Calculated properties

* FeCo2Al4 (I4/mmm): r2SCAN meta-GGA V_zz(Al) 2.97 ×10²¹ V/m², asymmetry parameter of the electric field gradient at Al 0.38, magnitude of e²qQ/h at the Al site 10.5 MHz, highest ν_NQR(Al) 3.07 MHz
* La4Cu4O4SeS3 (P4mm): r2SCAN meta-GGA V_zz(Cu) 1.15 ×10²¹ V/m², asymmetry parameter of the electric field gradient at Cu 0.59, magnitude of e²qQ/h at the Cu site 6.13 MHz, highest ν_NQR(Cu) 3.24 MHz, V_zz(O) 0.86 ×10²¹ V/m², asymmetry parameter of the electric field gradient at O 0.07
* CuInSeS (I2_12_12_1): r2SCAN meta-GGA V_zz(Cu) -1.74 ×10²¹ V/m², asymmetry parameter of the electric field gradient at Cu 0.79, magnitude of e²qQ/h at the Cu site 9.25 MHz, highest ν_NQR(Cu) 5.08 MHz, V_zz(In) -1.27 ×10²¹ V/m², asymmetry parameter of the electric field gradient at In 0.50
* YTa4C4 (I4/m): r2SCAN meta-GGA V_zz(C) -0.41 ×10²¹ V/m², asymmetry parameter of the electric field gradient at C 0.52
* Cu2RhSeS2 (C2/m): r2SCAN meta-GGA V_zz(Rh) -1.69 ×10²¹ V/m², asymmetry parameter of the electric field gradient at Rh 0.90, V_zz(Se) 4.01 ×10²¹ V/m², asymmetry parameter of the electric field gradient at Se 0.65
* SrAu5 (P6/mmm): r2SCAN meta-GGA V_zz(Sr) 5.77 ×10²¹ V/m², asymmetry parameter of the electric field gradient at Sr 0.00, magnitude of e²qQ/h at the Sr site 42.6 MHz, highest ν_NQR(Sr) 7.09 MHz
* RhTe (P21/c): r2SCAN meta-GGA V_zz(Rh) 2.12 ×10²¹ V/m², asymmetry parameter of the electric field gradient at Rh 0.60, V_zz(Te) 13.7 ×10²¹ V/m², asymmetry parameter of the electric field gradient at Te 0.20
* C12H18N4NiO3 (P-1): r²SCAN+rVV10 V_zz(Ni) -11.2 ×10²¹ V/m², asymmetry parameter of the electric field gradient at Ni 0.42, magnitude of e²qQ/h at the Ni site 44.0 MHz, highest ν_NQR(Ni) 22.6 MHz